Simulation summary

## amorphous Ga-Zn oxide (Ga:Zn = 5:1), Ga atom (bonded to 4 O; 2.85 Å from the defect) at interstitial H (charge -1; as H on metal; nearest metals Ga at 1.5 Å, Ga at 2.5 Å, Ga at 2.8 Å, Ga at 2.9 Å and Ga at 2.9 Å)
r2SCAN results
remark: not checked against measurements; a learned potential made the glass; usually not the lowest form at this charge; includes a lasting rearrangement of the glass; without the cell's charged background, about 0.2 eV higher per unit of positive charge; with the core hole its sign may differ
initial-state Ga 1s binding energy relative to the average for gallium in the defect-free film: -0.30 eV
defect-induced initial-state shift in the Ga 1s binding energy of the same atom: 0.00 eV

## amorphous Ga-Zn oxide (Ga:Zn = 1:1), Ga atom (bonded to 4 O; 1.83 Å from the defect) at an O vacancy (charge +2; the missing O was bonded to 3 Ga; nearest metals Ga at 1.8 Å, Ga at 2.2 Å, Ga at 2.5 Å, Zn at 2.9 Å and Zn at 3.8 Å)
r2SCAN results
remark: not checked against measurements; a learned potential made the glass; includes a lasting rearrangement of the glass; without the cell's charged background, about 0.2 eV higher per unit of positive charge; with the core hole its sign may differ
initial-state Ga 1s binding energy relative to the average for gallium in the defect-free film: 0.14 eV
defect-induced initial-state shift in the Ga 1s binding energy of the same atom: -0.10 eV

## indium gallium oxide (amorphous, 1 In per 2 Ga), Ga atom (neighbours O at 1.85, 1.85 and 1.89 Å; H at 1.55 Å; nearest metal Ga at 3.00 Å; 1.55 Å from the defect) at interstitial H (charge -1; as H on metal; nearest metals Ga at 1.5 Å, In at 2.7 Å, Ga at 2.8 Å, Ga at 3.5 Å and Ga at 3.6 Å)
r2SCAN results
remark: not checked against measurements; a learned potential made the glass; usually not the lowest form at this charge; includes a lasting rearrangement of the glass; without the cell's charged background, about 0.2 eV higher per unit of positive charge; with the core hole its sign may differ
initial-state Ga 1s binding energy relative to the average for gallium in the defect-free film: -0.39 eV
defect-induced initial-state shift in the Ga 1s binding energy of the same atom: -0.12 eV

## amorphous In-Ga oxide (In:Ga = 1:5), Ga atom (bonded to 5 O; to 4 O without the defect; 3.34 Å from the defect) at an O vacancy (charge +2; the missing O was bonded to 3 Ga; nearest metals Ga at 1.8 Å, Ga at 2.0 Å, Ga at 2.3 Å, Ga at 2.5 Å and Ga at 3.2 Å)
r2SCAN results
remark: not checked against measurements; a learned potential made the glass; includes a lasting rearrangement of the glass; without the cell's charged background, about 0.2 eV higher per unit of positive charge; with the core hole its sign may differ
initial-state Ga 1s binding energy relative to the average for gallium in the defect-free film: -0.17 eV
defect-induced initial-state shift in the Ga 1s binding energy of the same atom: 0.06 eV